First-principles data

When thallium thulium copper sulfide (TlTm2CuS4) (space group #63) is calculated with r2SCAN meta-GGA, the nearest-neighbour Cu–S distance is 2.31 Å, the nearest-neighbour Tm–S distance is 2.67 Å and the nearest-neighbour Tl–S distance is 3.10 Å.
We ran r2SCAN meta-GGA on barium indium germanide (BaInGe) (space group #156) and found that its nearest-neighbour In–Ge distance is 2.72 Å and its nearest-neighbour Ba–Ge distance is 3.45 Å.
We ran r2SCAN meta-GGA on Ta2MnCo (space group Fm-3m) and found that its nearest-neighbour Ta–Co distance is 2.65 Å and its nearest-neighbour Ta–Mn distance is 2.65 Å.
We ran r2SCAN meta-GGA on sodium uranium hafnium nitride (Na2UHfN4) (space group #10) and found that its nearest-neighbour U–N distance is 2.13 Å, its nearest-neighbour Hf–N distance is 2.19 Å and its nearest-neighbour Na–N distance is 2.55 Å.
We ran r2SCAN meta-GGA on LaCuGa2Al (space group I-4m2) and found that its nearest-neighbour Cu–Ga distance is 2.54 Å, its nearest-neighbour Ga–Al distance is 2.54 Å, its nearest-neighbour spacing d(Ga–Ga) is 2.54 Å and its nearest-neighbour La–Ga distance is 3.24 Å.
We ran r2SCAN meta-GGA on lanthanum manganese silicide (La2MnSi2) (space group #12) and found that its nearest-neighbour spacing d(Si–Si) is 2.45 Å, its nearest-neighbour Mn–Si distance is 2.54 Å and its nearest-neighbour La–Si distance is 3.07 Å.
When Y6Ge2SbS3 (space group #12) is calculated with r2SCAN meta-GGA, the nearest-neighbour Y–S distance is 2.82 Å, the nearest-neighbour Y–Ge distance is 2.85 Å and the nearest-neighbour Y–Sb distance is 2.98 Å.
We ran r2SCAN meta-GGA on cesium palladium rhodium fluoride (CsPdRhF6) (space group #74) and found that its nearest-neighbour Rh–F distance is 1.97 Å, its nearest-neighbour Pd–F distance is 2.14 Å and its nearest-neighbour Cs–F distance is 3.08 Å.
We ran r²SCAN+rVV10 on actinium osmium bromide (Ac3OsBr3) (space group #11) and found that its nearest-neighbour Ac–Os distance is 2.75 Å and its nearest-neighbour Ac–Br distance is 3.15 Å.
When niobium rhodium nitride (Nb3RhN) (space group #63) is calculated with r2SCAN meta-GGA, the nearest-neighbour Nb–N distance is 2.14 Å and the nearest-neighbour Nb–Rh distance is 2.70 Å.
We ran r²SCAN+rVV10 on C10H10Cl2HgN6O2 (space group P-1) and found that its nearest-neighbour N–H distance is 1.01 Å, its nearest-neighbour C–H distance is 1.08 Å, its nearest-neighbour C–O distance is 1.24 Å, its nearest-neighbour C–N distance is 1.33 Å and its nearest-neighbour Hg–Cl distance is 2.51 Å.
We ran r²SCAN+rVV10 on TaI2Br3 (space group Pmmn) and found that its nearest-neighbour Ta–Br distance is 2.42 Å and its nearest-neighbour Ta–I distance is 2.64 Å.
When intermetallic Hf2Pt3Au3 (space group #155) is calculated with r2SCAN meta-GGA, the nearest-neighbour Pt–Au distance is 2.62 Å and the nearest-neighbour Hf–Pt distance is 2.88 Å.
When CeRbGeS4 (space group #11) is calculated with r²SCAN+rVV10, the nearest-neighbour Ge–S distance is 2.19 Å, the nearest-neighbour Ce–S distance is 2.87 Å and the nearest-neighbour Rb–S distance is 3.32 Å.
When intermetallic BaMgAgAl2 (space group #44) is calculated with r2SCAN meta-GGA, the nearest-neighbour Ag–Al distance is 2.73 Å, the nearest-neighbour spacing d(Al–Al) is 2.75 Å, the nearest-neighbour Mg–Ag distance is 2.76 Å and the nearest-neighbour Ba–Al distance is 3.55 Å.
When SrIrPtGa2 (space group P4/nmm) is calculated with r2SCAN meta-GGA, the nearest-neighbour Ir–Ga distance is 2.49 Å, the nearest-neighbour Pt–Ga distance is 2.54 Å and the nearest-neighbour Sr–Ir distance is 3.27 Å.
We ran r2SCAN meta-GGA on YRh3Si2 (space group Imma) and found that its nearest-neighbour Rh–Si distance is 2.40 Å and its nearest-neighbour Y–Rh distance is 3.07 Å.
When Co2Ni3Pt2 (space group C2/m) is calculated with r2SCAN meta-GGA, the nearest-neighbour spacing d(Co–Co) is 2.50 Å, the nearest-neighbour Ni–Pt distance is 2.53 Å and the nearest-neighbour spacing d(Ni–Ni) is 2.56 Å.
We ran r2SCAN meta-GGA on Cs2CaTe2O6 (space group #166) and found that its nearest-neighbour Te–O distance is 1.87 Å, its nearest-neighbour Ca–O distance is 2.40 Å and its nearest-neighbour Cs–O distance is 3.12 Å.
We ran r2SCAN meta-GGA on intermetallic YAgAu4 (space group #191) and found that its nearest-neighbour spacing d(Au–Au) is 2.71 Å, its nearest-neighbour Ag–Au distance is 3.08 Å and its nearest-neighbour Y–Ag distance is 3.09 Å.
When C12H8CoN4 (space group #15) is calculated with r²SCAN+rVV10, the nearest-neighbour C–H distance is 1.08 Å, the nearest-neighbour C–N distance is 1.34 Å, the nearest-neighbour spacing d(C–C) is 1.39 Å and the nearest-neighbour Co–N distance is 1.97 Å.
We ran r2SCAN meta-GGA on intermetallic ScMnPd2 (space group #123) and found that its nearest-neighbour Mn–Pd distance is 2.77 Å and its nearest-neighbour Sc–Pd distance is 2.77 Å.
When C4H8AgNO4S2 (space group P21/c) is calculated with r²SCAN+rVV10, the nearest-neighbour O–H distance is 0.98 Å, the nearest-neighbour C–H distance is 1.09 Å, the nearest-neighbour O–N distance is 1.24 Å, the nearest-neighbour C–S distance is 1.82 Å and the nearest-neighbour Ag–S distance is 2.51 Å.
We ran r2SCAN meta-GGA on Ca2SiO3Cl2 (space group #87) and found that its nearest-neighbour Si–O distance is 1.60 Å, its nearest-neighbour Ca–O distance is 2.31 Å and its nearest-neighbour Ca–Cl distance is 2.79 Å.